DFT results

When the Be(B)-Hᵢ associate in cubic boron arsenide (charge 0, Cs symmetry, local vibrational mode: the 5th highest of 5, in a phonon gap) is calculated with DFT-r2SCAN, the angle of the mode eigenvector to a ⟨111⟩ axis at the defect's beryllium atom is 17 °.